Simulation summary

LAK on r²SCAN geometries run on low-density amorphous structure of InGaZnO4 at 5.53 grams per cubic centimetre, O atom (bonded to 1 Ga and 2 Zn; 2.67 Å from the defect) at an O vacancy (charge 0; the missing O was bonded to 1 In, 1 Ga and 1 Zn; nearest metals Zn at 1.4 Å, Ga at 1.7 Å, In at 1.9 Å, Zn at 2.8 Å and Zn at 3.4 Å) (remark: such values missed their lab check; a learned potential made the glass) finished: ¹⁷O NMR quadrupolar coupling parameter C_Q = 5.10 MHz